Simulation summary

Q: What does DFT-r2SCAN give for a Si dangling bond (backed by one Ge, one O and one Si) with added OH near the interface of HfO2/SiO2 on Si0.5Ge0.5(001) strained to Si (interface 4: lower (001) face of Si0.5Ge0.5 abutting SiO2, 0.4 Å into Si0.5Ge0.5) (remark: one site in one model; shallow levels aren't counted; a lower structure may be missing)?
A: The thermodynamically stable charge state for all Fermi levels in the Si0.5Ge0.5 gap is 0.00 e.

Task: estimate the DFT-HSE06 result for a regular Si-Si bond near the SiO2/Si0.5Ge0.5(001) interface with Si0.5Ge0.5 strained to Si (1.5 Å into the Si0.5Ge0.5 from interface 1, at a site bonded to 1 Ge + 1 O + 2 Si) (remark: one site in one model; shallow levels aren't counted).
Answer: thermodynamically stable charge state for all Fermi levels in the Si0.5Ge0.5 gap 0.00 e